Simulation summary

At the r²SCAN with semicore states level, an O atom (bonded to 4 In at 2.12 to 2.22 Å) in amorphous In-Zn-O with In:Zn = 2:1 (no defects, quench #1) (remark: such values missed their lab check; a learned potential made the glass) shows a quadrupole coupling C_Q of ¹⁷O of -2.49 MHz.
According to LAK on r²SCAN geometries, an O atom (bonded to 2 In and 1 Ga; 2.50 Å from the defect) at an O vacancy (charge +2; the missing O was bonded to 2 In, 1 Ga and 1 Zn; nearest metals In at 2.1 Å, In at 2.3 Å, Ga at 2.4 Å, Zn at 2.9 Å and Ga at 3.3 Å) in amorphous multicomponent oxide with In, Ga and Zn cations in a mole ratio of 3:1:2 (remark: such values missed their lab check; a learned potential made the glass; includes a lasting rearrangement of the glass) has a quadrupole coupling C_Q of ¹⁷O of 4.71 MHz.
According to r2SCAN, an O atom (bonded to 2 In and 1 Zn; 3.97 Å from the defect) at an O vacancy (charge +2; the missing O was bonded to 2 In and 1 Zn; nearest metals Zn at 2.0 Å, In at 2.0 Å, In at 2.6 Å, Ga at 3.1 Å and Ga at 3.2 Å) in amorphous InGaZnO4 (cooled at 270 K/ps) (remark: such values missed their lab check; a learned potential made the glass) has a quadrupole coupling C_Q of ¹⁷O of 3.28 MHz and a field-gradient asymmetry η of 0.04.
According to r²SCAN with semicore states, an O atom (bonded to 4 Zn at 1.95 to 1.99 Å) in amorphous In-Ga-Zn oxide (In:Ga:Zn = 1:1:4) (defect-free, quenched sample 1) (remark: such values missed their lab check; a learned potential made the glass) has a quadrupole coupling C_Q of ¹⁷O of 2.61 MHz.
According to r²SCAN with semicore states, an O atom (bonded to 1 In, 1 Ga and 1 Zn at 1.80 to 2.08 Å) in amorphous multicomponent oxide with In, Ga and Zn cations in a mole ratio of 4:2:3 (no defects, quench #2) (remark: such values missed their lab check; a learned potential made the glass) has a quadrupole coupling C_Q of ¹⁷O of 4.24 MHz.
At the r2SCAN level, an O atom (bonded to 4 In; 2.68 Å from the defect) at an O vacancy holding one H (charge -1; as H on metal; the missing O was bonded to 1 In and 2 Zn; nearest metals Zn at 1.8 Å, Zn at 2.0 Å, In at 2.2 Å, In at 3.2 Å and Zn at 3.3 Å) in amorphous In-Zn-O with In:Zn = 1:2 (remark: such values missed their lab check; a learned potential made the glass; it may ionize in a larger cell; metals trap two of the electrons, and in HSE06 such forms are almost never as stable as charge +1; the sign means little, as η is near 1) shows a quadrupole coupling C_Q of ¹⁷O of 2.38 MHz and a field-gradient asymmetry η of 0.91.
At the HSE06 on r²SCAN geometries level, an O atom (bonded to 3 In; 3.75 Å from the defect) at interstitial H (charge +1; as a hydroxyl; nearest metals In at 2.6 Å, In at 2.6 Å, In at 2.6 Å, In at 3.1 Å and In at 3.5 Å) in amorphous In2O3 (remark: such values missed their lab check; a learned potential made the glass) shows a quadrupole coupling C_Q of ¹⁷O of 6.03 MHz.
At the LAK on r²SCAN geometries level, an O atom (bonded to 3 In and 1 Zn at 1.98 to 2.27 Å) in amorphous multicomponent oxide with In, Ga and Zn cations in a mole ratio of 1:2:1 (no defects, quench #1) (remark: such values missed their lab check; a learned potential made the glass) shows a quadrupole coupling C_Q of ¹⁷O of -1.42 MHz.
According to r²SCAN with semicore states, an O atom (bonded to 3 In and 1 Zn at 1.97 to 2.31 Å) in amorphous multicomponent oxide with In, Ga and Zn cations in a mole ratio of 1:1:2 (no defects, quench #5) (remark: such values missed their lab check; a learned potential made the glass) has a quadrupole coupling C_Q of ¹⁷O of -2.16 MHz.
According to HSE06 on r²SCAN geometries, an O atom (bonded to 2 In, 1 Ga and 1 Zn; 3.00 Å from the defect) at an O vacancy holding two H (charge +2; as one H on metal and a hydroxyl; the missing O was bonded to 3 In and 1 Ga; nearest metals Ga at 1.7 Å, In at 2.3 Å, In at 2.6 Å, In at 2.9 Å and In at 3.3 Å) in amorphous multicomponent oxide with In, Ga and Zn cations in a mole ratio of 3:1:1 (remark: such values missed their lab check; a learned potential made the glass) has a quadrupole coupling C_Q of ¹⁷O of -1.55 MHz.
According to HSE06 on r²SCAN geometries, an O atom (bonded to 3 In and 1 Zn at 1.93 to 2.30 Å) in amorphous In-Ga-Zn oxide (In:Ga:Zn = 3:2:1) (defect-free, quenched sample 1) (remark: such values missed their lab check; a learned potential made the glass; the sign means little, as η is near 1) has a quadrupole coupling C_Q of ¹⁷O of -2.18 MHz.
According to HSE06 on r²SCAN geometries, an O atom (bonded to 2 In and 2 Ga; 3.89 Å from the defect) at interstitial H (charge -1; as H on metal; nearest metals In at 1.8 Å, Ga at 1.9 Å, Ga at 3.2 Å, In at 3.3 Å and Ga at 3.7 Å) in amorphous In-Ga-O with In:Ga = 1:2 (remark: such values missed their lab check; a learned potential made the glass; usually not the lowest form at this charge) has a quadrupole coupling C_Q of ¹⁷O of -2.80 MHz.
At the HSE06 on r²SCAN geometries level, an O atom (bonded to 1 In and 2 Ga; 3.64 Å from the defect) at interstitial H (charge +1; as a hydroxyl; nearest metals Ga at 2.4 Å, Ga at 2.6 Å, In at 2.6 Å, Ga at 2.8 Å and Ga at 2.9 Å) in amorphous multicomponent oxide with In, Ga and Zn cations in a mole ratio of 1:4:1 (remark: such values missed their lab check; a learned potential made the glass; includes a lasting rearrangement of the glass) shows a quadrupole coupling C_Q of ¹⁷O of 7.06 MHz.
At the HSE06 on r²SCAN geometries level, an O atom (bonded to 3 Ga; 2.93 Å from the defect) at an O vacancy holding two H (charge +2; as one H on metal and a hydroxyl; the missing O was bonded to 3 Ga; nearest metals Ga at 1.8 Å, Ga at 1.9 Å, Ga at 2.4 Å, Ga at 3.1 Å and Ga at 3.5 Å) in glassy Ga2O3 (remark: such values missed their lab check; a learned potential made the glass) shows a quadrupole coupling C_Q of ¹⁷O of 5.41 MHz.
According to r2SCAN, an O atom (bonded to 2 In and 1 Ga; 2.84 Å from the defect) at an O vacancy holding one H (charge +1; as H on metal; the missing O was bonded to 1 In and 3 Ga; nearest metals Ga at 2.0 Å, In at 2.3 Å, Ga at 2.4 Å, Ga at 2.9 Å and In at 3.6 Å) in amorphous In-Ga-O with In:Ga = 1:5 (remark: such values missed their lab check; a learned potential made the glass) has a quadrupole coupling C_Q of ¹⁷O of 4.88 MHz and a field-gradient asymmetry η of 0.50.
At the HSE06 on r²SCAN geometries level, an O atom (bonded to 2 Ga and 2 Zn; 2.71 Å from the defect) at an O vacancy holding one H (charge -1; as H on metal; the missing O was bonded to 1 In and 2 Ga; nearest metals Ga at 1.9 Å, In at 2.0 Å, Ga at 2.7 Å, Zn at 3.1 Å and Zn at 3.3 Å) in amorphous In-Ga-Zn oxide (In:Ga:Zn = 2:1:1) (remark: such values missed their lab check; a learned potential made the glass; it may ionize in a larger cell; metals trap two of the electrons, and in HSE06 such forms are almost never as stable as charge +1) shows a quadrupole coupling C_Q of ¹⁷O of -3.67 MHz.
At the r²SCAN with semicore states level, an O atom (bonded to 2 In and 1 Ga at 1.84 to 2.11 Å) in amorphous multicomponent oxide with In, Ga and Zn cations in a mole ratio of 2:3:1 (no defects, quench #1) (remark: such values missed their lab check; a learned potential made the glass) shows a quadrupole coupling C_Q of ¹⁷O of 5.64 MHz.
According to HSE06 on r²SCAN geometries, an O atom (bonded to 2 In and 1 Ga; 3.38 Å from the defect) at interstitial H (charge -1; as a hydroxyl; nearest metals In at 2.6 Å, In at 2.6 Å, In at 2.7 Å, Ga at 2.8 Å and Ga at 2.9 Å) in amorphous In-Ga-O with In:Ga = 3:1 (remark: such values missed their lab check; a learned potential made the glass; it may ionize in a larger cell; metals trap two of the electrons, and in HSE06 such forms are almost never as stable as charge +1) has a quadrupole coupling C_Q of ¹⁷O of 6.37 MHz.
According to LAK on r²SCAN geometries, an O atom (bonded to 1 In, 1 Ga and 2 Zn; to 1 Ga and 2 Zn without the defect; 3.88 Å from the defect) at interstitial H (charge -1; as H on metal; nearest metals Zn at 1.6 Å, In at 1.9 Å, In at 3.0 Å, Zn at 3.3 Å and Zn at 3.3 Å) in amorphous multicomponent oxide with In, Ga and Zn cations in a mole ratio of 2:2:1 (remark: such values missed their lab check; a learned potential made the glass; usually not the lowest form at this charge; includes a lasting rearrangement of the glass) has a quadrupole coupling C_Q of ¹⁷O of -2.67 MHz.
At the r2SCAN level, an O atom (of a hydroxyl; neighbours Ga at 1.92 Å (which has 4 O), Zn at 2.08 Å (4 O), Zn at 2.22 Å (5 O); H at 0.970 Å; 0.97 Å from the defect) at interstitial H (charge +1; as a hydroxyl; nearest metals Ga at 2.4 Å, Zn at 2.5 Å, Zn at 2.6 Å, Ga at 2.8 Å and Zn at 3.1 Å) in amorphous Ga-Zn-O with Ga:Zn = 1:2 (remark: such values missed their lab check; a learned potential made the glass) shows a quadrupole coupling C_Q of ¹⁷O of -6.08 MHz and a field-gradient asymmetry η of 0.43.